{"compound": "Al4 Ir5 Mo1", "space_group": "P4/mmm", "method": "r2SCAN meta-GGA", "remark": "metallic, and in good metals electrons carry most of the heat", "B/G": 1.75, "longitudinal speed of sound [km/s]": 5.78, "transverse elastic wave velocity vt [km/s]": 3.29, "Debye velocity [km/s]": 3.66, "T_Debye [K]": 456, "κ_min [W m-1 K-1]": 1.2}
{"compound": "Mg6RhSn2", "space_group": "P-62m", "method": "r2SCAN meta-GGA", "bulk modulus K [GPa]": 54}
{"compound": "At1 Br7 Nb3", "space_group": "P3m1", "method": "r²SCAN+rVV10", "magnetic moment per atom [μ_B/atom]": 0.00}
{"compound": "C15H16IN3O5", "space_group": "P-1", "method": "r²SCAN+rVV10", "carbon 2p occupation number per atom": 2.7, "occupied C 2p band center relative to the valence band maximum [eV]": -4.73, "hydrogen 1s occupation number per atom": 0.7, "occupied H 1s band center relative to the valence band maximum [eV]": -5.09, "oxygen 2p occupation number per atom": 4.4, "occupied O 2p band center relative to the valence band maximum [eV]": -3.66}